[HSE] Si2ON2 (Cmc21), Re on Si's site: distance from the Re atom to its nearest neighbour, N (charge -4) = 1.77 Å, displacement of the Re atom from the lattice site (charge -4) = 0.55 Å
[r²SCAN] β-trisilicon tetranitride, Re(Si): distance from the Re atom to its nearest neighbour, N (charge +2) = 1.85 Å, displacement of the Re atom from the lattice site (charge +2) = 0.14 Å, distance from the Re atom to its nearest neighbour, N (charge +1) = 1.87 Å, displacement of the Re atom from the lattice site (charge +1) = 0.23 Å, distance from the Re atom to its nearest neighbour, N (charge 0) = 1.91 Å, displacement of the Re atom from the lattice site (charge 0) = 0.34 Å
[r²SCAN] ScAl7N8 (No. 8), Re(Sc), ordered alloy: distance from the Re atom to its nearest neighbour, N (charge 0) = 2.00 Å, displacement of the Re atom from the lattice site (charge 0) = 0.37 Å, distance from the Re atom to its nearest neighbour, N (charge -2) = 1.87 Å, displacement of the Re atom from the lattice site (charge -2) = 0.73 Å